Computed values

Sc2HfTaC4 (P2/m)
functional: r2SCAN
unscreened plasma frequency: 4.89 eV
root mean square (RMS) electron velocity on the Fermi surface: 6.06 ×10⁵ m/s
ρ0 × λ: 12.9 ×10⁻¹⁶ Ω m²
lowest free-carrier plasma energy: 4.78 eV
largest principal value of ωp: 4.95 eV
electrical resistivity times electron mean free path (ρ·λ) for transport along the best axis: 12.6 ×10⁻¹⁶ Ω m²

cubic Ti₆Pt₇Ga₁₆ intermetallic (Fm-3m, #225)
functional: r2SCAN
unscreened plasma frequency: 2.12 eV
root mean square (RMS) electron velocity on the Fermi surface: 2.79 ×10⁵ m/s
ρ0 × λ: 35.2 ×10⁻¹⁶ Ω m²

orthorhombic Cu1 In1 Se2 Te1 Zr1 (Cmcm, #63)
functional: r2SCAN+rVV10
unscreened plasma frequency: 0.26 eV
root mean square (RMS) electron velocity on the Fermi surface: 2.03 ×10⁵ m/s
lowest free-carrier plasma energy: 0.11 eV
largest principal value of ωp: 0.33 eV

hexagonal Sc₆NiAl₂ intermetallic (P-62m, #189)
functional: r2SCAN
unscreened plasma frequency: 2.84 eV
root mean square (RMS) electron velocity on the Fermi surface: 2.92 ×10⁵ m/s
ρ0 × λ: 20.5 ×10⁻¹⁶ Ω m²
lowest free-carrier plasma energy: 1.60 eV
largest principal value of ωp: 4.38 eV
electrical resistivity times electron mean free path (ρ·λ) for transport along the best axis: 9.44 ×10⁻¹⁶ Ω m²